DFT results

Ra2CaPtO6 (space group Fm-3m), N substituting for O, 1 in 24 | optB86b-vdW | density of states within about 0.4 eV of the Fermi level 0.645 states/eV per atom
Hf3Zr2S6Te4 (space group P1), neutral S vacancy (site 4 of 6), 30-atom cell | r2SCAN | density of states within about 0.4 eV of the Fermi level 0.376 states/eV per atom
rock-salt NbC (space group Fm-3m, cubic) | r2SCAN | density of states within about 0.4 eV of the Fermi level 0.369 states/eV per atom
monoclinic Nb4 Se10 W1 (space group Cm, monoclinic), neutral selenium vacancy defect (Vac_Se) (site 3 of 10), 45-atom supercell | r2SCAN | density of states within about 0.4 eV of the Fermi level 0.627 states/eV per atom
Hf2NbAg (space group P4/mmm), neutral Nb vacancy, 32-atom cell | PBEsol | density of states within about 0.4 eV of the Fermi level 1.018 states/eV per atom
rhombohedral Al1 O1 Zr6 (space group R-3, rhombohedral) | PBEsol | density of states within about 0.4 eV of the Fermi level 0.932 states/eV per atom
hexagonal Ge3 La2 Zn6 (space group P-62m, hexagonal), gallium dopant on a zinc site (Ga_Zn) (7-fold site), 1 out of 18 | LDA | density of states within about 0.4 eV of the Fermi level 0.232 states/eV per atom
tetragonal Al1 La1 Zn1 (space group P4/nmm, tetragonal), yttrium dopant on a lanthanum site (Y_La), 25% Y doping | PBEsol | density of states within about 0.4 eV of the Fermi level 0.812 states/eV per atom
Co3Te4 (space group R-3m), neutral Te vacancy (site 2 of 2), 28-atom cell | r2SCAN+rVV10 | density of states within about 0.4 eV of the Fermi level 0.631 states/eV per atom | spin polarisation near the Fermi level -21.33 % | net spin moment of the cell 12.35 μB | largest spin moment on one atom 1.893 μB
YRh2Sn (space group P4/mmm), neutral Sn vacancy, 32-atom cell | PBEsol | density of states within about 0.4 eV of the Fermi level 0.434 states/eV per atom
tetragonal Al4 Cu1 Ru1 (space group I4/mmm, tetragonal), cobalt dopant on a ruthenium site (Co_Ru), 1 out of 4 | r2SCAN | density of states within about 0.4 eV of the Fermi level 0.437 states/eV per atom
PtIn5 (space group P21/m), (100) surface, 4.2 Å film | PBEsol | density of states within about 0.4 eV of the Fermi level 0.621 states/eV per atom
tetragonal Hf1 Mn2 Pt9 (space group P4/mmm, tetragonal), neutral manganese vacancy defect (Vac_Mn), 24-atom supercell | BLYP | density of states within about 0.4 eV of the Fermi level 0.785 states/eV per atom | spin polarisation near the Fermi level 18.49 % | net spin moment of the cell 11.81 μB | largest spin moment on one atom 3.773 μB
delta′-NbN, silver dopant on a niobium site (Ag_Nb), 1 out of 18 | PBEsol | density of states within about 0.4 eV of the Fermi level 0.265 states/eV per atom
ScNi2Al3 (space group P63/mmc), neutral Al-on-Ni antisite, 48-atom cell | r2SCAN+rVV10 | density of states within about 0.4 eV of the Fermi level 0.392 states/eV per atom
HfZrZn4 (space group F-43m), neutral Zn-on-Zr antisite, 24-atom cell | r2SCAN | density of states within about 0.4 eV of the Fermi level 0.705 states/eV per atom